Simulation summary

| Formula | Symmetry | Case | Theory | Remark | Result | expt. |
|---|---|---|---|---|---|---|
| orthorhombic Ca2SiSe4 | Cmmm | - | GGA-PBEsol | - | polycrystalline shear modulus in the Voigt-Reuss-Hill approximation 26.12 GPa; Young's modulus (Voigt–Reuss–Hill average) 65.16 GPa; VRH Poisson's ratio 0.247; longitudinal sound velocity vl (polycrystalline) 4.533 km s⁻¹; aggregate shear-wave velocity VS 2.626 km s⁻¹; θD from elastic constants 290.8 K | - |
| hexagonal CeNi3B2 | P6/mmm | - | DFT-LDA | doubtful: it includes the strain energy of another functional's geometry | formation enthalpy -0.39 eV atom⁻¹ | - |
| hexagonal URhAl | P-62m | +2.25% uniaxial strain along [0001], other dimensions held | TM | - | D(E) averaged from about 0.2 eV below to about 0.2 eV above EF 1.234 states/eV per atom; spin polarisation of the electronic states near the Fermi level 44.19 %; largest on-site spin moment 1.967 μ_B | unstrained URhAl (ZrNiAl type, P-62m): ordered moment = 0.94 μB (for U, polarized neutron diffraction) |
| triclinic C14H16N2Se6 | P-1 | at 4 GPa | MVS | - | directionally averaged hole effective mass (harmonic mean) 1.715 m_e | - |
| monoclinic SrC2 | C2/m | - | HSE | doubtful | directionally averaged hole effective mass (harmonic mean) 2.826 m_e | - |
| BaRuO3 | P63mc | +3% biaxial strain in the (10-10) plane, other dimensions held | r²SCAN | - | average nearest-neighbor distance ⟨dNN⟩ 2.149 Å; smallest first-neighbour distance of oxygen 1.998 Å; longest O–neighbour distance in the first coordination sphere 2.028 Å | - |
| cubic HfMnRhNi | F-43m | - | r²SCAN | - | volume per atom 15.0 Å3/atom | - |
| BaTa2Se2S4 | Cm | at 1 GPa | r²SCAN | - | CBM effective mass 1.14 m_e | - |
| cubic CaCu4In | F-43m | at 2 GPa | r²SCAN | - | cell parameter a 7.149 Å; density ρ 7.436 g/cc; average nearest-neighbor distance ⟨dNN⟩ 2.663 Å; smallest first-neighbour distance of indium 2.962 Å; longest In–neighbour distance in the first coordination sphere 3.096 Å; relative volume change -1.953 % | - |
| monoclinic Zn2Sn2P3Sb | C2 | - | r²SCAN | - | cell parameter a 13.00 Å; cell parameter along the b axis 5.811 Å; c-axis length 5.819 Å; density ρ 4.921 g/cc; average nearest-neighbor distance ⟨dNN⟩ 2.449 Å; conventional-cell β 116.5 deg | - |
| orthorhombic LaNi3PtGa6 | Amm2 | - | AM05 | - | D(E) averaged from about 0.4 eV below to about 0.4 eV above EF 0.415 states/eV per atom | - |
| Ba2BiTaO6 | R-3 | - | evGW0@PBEsol | - | lowest photon energy hν with α ≥ 10 μm⁻¹ 4.269 eV; R(589 nm) 14.75 %; n(589 nm) 2.247; Im(ñ) at 589 nm 0.000; n(193 nm) 2.723; Im(ñ) at 193 nm 1.426 | - |
| rhombohedral In5GaAlAs7 | R3m | - | GGA-PBEsol | - | formation enthalpy -0.08 eV atom⁻¹ | - |
| cubic PbTi2GeO6 | Fm-3m | at 8 GPa | GGA-PBEsol | - | calculated energy gap 1.68 eV | - |
| orthorhombic InOBr | Pmmn | on the lattice of TlOBr | r2SCAN+D3(BJ) | - | calculated lowest direct band-gap energy E_dir 2.588 eV | - |
| orthorhombic PbO | - | +1.6% uniaxial strain along [001] | DFT-LDA | - | CBM effective mass 0.37 m_e | - |
| monoclinic KNaZn3O4 | Cm | +1.5% biaxial strain in the (001) plane | r²SCAN | - | strain energy per atom 1.886 meV/atom; average of the two in-plane principal stresses (tension taken as positive) 1.528 GPa | - |
| ScAgV2O7 | C2 | - | MS1 | - | CBM effective mass 2.05 m_e | - |
| tetragonal BiNbO4 | I41/a | - | GGA-PBEsol | - | directionally averaged hole effective mass (harmonic mean) 1.258 m_e | - |
| NiTa2Se6 | C2/m | at 2 GPa | rVV10 | - | volume per atom 21.5 Å3/atom | - |
| 2H-ZnSe | - | -2.25% uniaxial strain along [1-100] | HSE | - | cell parameter a 3.968 Å; c-axis length 6.629 Å; density ρ 5.220 g/cc; average nearest-neighbor distance ⟨dNN⟩ 2.451 Å; smallest first-neighbour distance of zinc 2.451 Å; longest Zn–neighbour distance in the first coordination sphere 2.470 Å | unstrained ZnSe (wurtzite, P63mc): a = 4.01, c = 6.54 Å, density = 5.26 g/cm³ (300 K) |
| rhombohedral BaSrRhGe | R3m | -1% biaxial strain in the (0001) plane | GGA-PBEsol | - | D(E) averaged from about 0.2 eV below to about 0.2 eV above EF 1.087 states/eV per atom; strain energy per atom 2.075 meV/atom; average of the two in-plane principal stresses (tension taken as positive) -0.893 GPa | - |
| orthorhombic MoFeGa | Imm2 | spins parallel | GGA-PBEsol | - | magnetization M 0.00 μ_B/atom | - |
| tetragonal NaGaS2 | I-42d | on the lattice of AgGaS2 | r²SCAN | - | CBM effective mass 0.34 m_e | - |
| δ′-NbN | P63/mmc | +2.25% shear strain between [0001] and [1-100] | optB88-vdW | - | D(E) averaged from about 0.2 eV below to about 0.2 eV above EF 0.209 states/eV per atom; ⟨vF⟩ 4.337 10⁵ m/s; strain energy per atom 3.365 meV/atom; shear stress σs 4.447 GPa | - |
| hexagonal Zr4N2SbS | P-6m2 | - | HISS | - | D(E) averaged from about 0.2 eV below to about 0.2 eV above EF 0.265 states/eV per atom | - |
| CoPtCuAl3 | Pmm2 | - | PBEsol+SOC | - | D(E) averaged from about 0.2 eV below to about 0.2 eV above EF 0.872 states/eV per atom; largest on-site spin moment 1.356 μ_B; magnitude of the largest atomic orbital magnetic moment 0.197 μ_B | - |
| LaPdAs | P-6m2 | - | r²SCAN | - | elastic constant C13 49.26 GPa; elastic constant C33 144.0 GPa; elastic constant C44 34.67 GPa; VRH Poisson's ratio 0.315; longitudinal sound velocity vl (polycrystalline) 4.438 km s⁻¹; aggregate shear-wave velocity VS 2.305 km s⁻¹ | - |
| Ca3GeO | Imma | +1.5% uniaxial strain along [010] | HSE | - | longest Ca–neighbour distance in the first coordination sphere 2.404 Å; mean lateral strain ε_lat -0.256 % | - |
| Pt5Ni2 | I4/mmm | - | AM05 | - | magnetization M 0.23 μ_B/atom | - |
| L10 FePt | P4/mmm | at 8 GPa | HSE03 | - | calculated energy gap 0.00 eV | - |
| RuN4 | P-1 | - | LDA+SOC | - | calculated energy gap 0.00 eV | - |